Simulation summary

Q: What does transition-state theory on optB88-vdW//r2SCAN+rVV10 give for the reaction [I]* + Ru(EtCp)2 → EtCp* + [I]Ru(EtCp) (Ru(EtCp)2 = bis(ethylcyclopentadienyl)ruthenium) at a full inhibitor layer of iodoethane (bound by EtI → C2H4* + I* + ½ H2; 2.5 per nm²) on bare Ru(0001) (1.57 nm² cell, gas at 10 Pa) (remark: not checked against measurements; from a constrained structure, not a true saddle; with estimated vibrations)?
A: The log10 of the rate constant of the reaction from the adsorbed state in s⁻¹ (250 °C) is -13.8.

Q: What does transition-state theory on ωB97M-V//r2SCAN+rVV10 give for the reaction [C2H3O2]* + Ru(EtCp)(dmpd) → dmpd* + [C2H3O2]Ru(EtCp) (Ru(EtCp)(dmpd) = (2,4-dimethylpentadienyl)(ethylcyclopentadienyl)ruthenium) at a full inhibitor layer of acetic acid (bound by AcOH + NH2* → C2H3O2* + NH3; 4.3 per nm²) on amorphous Si3N4, surface groups: 4.3 NH2/nm² + 4.3 NH/nm² (1.16 nm² periodic slab, gas held at 10 Pa) (remark: not checked against measurements; from a constrained structure, not a true saddle; its edge-sharing tetrahedra may be unusually reactive; one patch of a glass that a learned potential made; the slab has a lower form; with estimated vibrations)?
A: The log10 of the rate constant of the reaction from the adsorbed state in s⁻¹ (250 °C) is -38.7.

Task: estimate the transition-state theory on HSE06-D3(BJ)//r2SCAN+rVV10 result for the reaction O-H* + HfCp(NMe2)3 → O-Hf(NMe2)3* + CpH (HfCp(NMe2)3 = (cyclopentadienyl)tris(dimethylamido)hafnium) on methylated amorphous SiO2 (a model of SiOCH), with 2.8 Si-CH3 and 1.4 OH per nm² (1.45 nm² cell, gas at 10 Pa) (remark: r2SCAN+rVV10 missed its lab check on sticking probabilities; one patch of a glass that a learned potential made; the slab may have a lower form; with estimated vibrations).
Answer: log10 of the rate constant of the reaction from the adsorbed state in s⁻¹ (250 °C) 1.5

Task: estimate the transition-state theory on optB88-vdW//r2SCAN+rVV10 result for the reaction HfCl4 → HfCl3* + Cl* at a full inhibitor layer of butylamine (bound by BuNH2 → C4H10N* + ½ H2; 6.1 per nm²), less one molecule per cell, on W (110), bare (1.48 nm² periodic slab, gas held at 10 Pa) (remark: not checked against measurements; from a constrained structure, not a true saddle; the inhibitors move aside, over an unknown barrier; the top may be a constrained point on the way into the layer; with estimated vibrations).
Answer: log10 of the rate constant of the reaction from the adsorbed state in s⁻¹ (250 °C) -8.9

Q: What does transition-state theory on rev-vdW-DF2//r2SCAN+rVV10 give for the reaction Hf(NMe2)4 → HfC8H24N4(H)* (in which the surface's O-H bond parts, with what it took from the surface in brackets; Hf(NMe2)4 = tetrakis(dimethylamido)hafnium) at a full inhibitor layer of 1,3-dimethylimidazol-2-ylidene (bound by IMe + H* → C5H9N2*; 0.8 per nm²) on non-crystalline HfO2 with 6.7 surface OH groups per square nanometer (1.19 nm² periodic slab, gas held at 10 Pa) (remark: not checked against measurements; crowded by its periodic images; one patch of a glass that a learned potential made; with estimated vibrations)?
A: The log10 of the rate constant of the reaction from the adsorbed state in s⁻¹ (250 °C) is 10.9.

Task: estimate the transition-state theory on HSE06-D3(BJ)//r2SCAN+rVV10 result for the reaction O-[C4H12NSi]* + WCl5 → O-WCl4* + [C4H12NSi]Cl at a full inhibitor layer of bis(dimethylamino)dimethylsilane (bound by SiMe2(NMe2)2 + H* → SiC4H12N* + C2H7N; 1.8 per nm²), less one molecule per cell, on amorphous Al2O3 with 7.2 OH per nm² (1.11 nm² cell, gas at 10 Pa) (remark: not checked against measurements; an unconfirmed saddle; one patch of a glass that a learned potential made; other bonds change too; the slab has a lower form; with estimated vibrations).
Answer: log10 of the rate constant of the reaction from the adsorbed state in s⁻¹ (400 °C) 5.3